DFT results

Within r2SCAN+rVV10, a neutral fluorine vacancy in cubic perovskite potassium nickel trifluoride (40 atoms/cell) is found to have a total spin magnetic moment of the cell of 1 μ_B and a maximum local spin moment of 1.674 μ_B.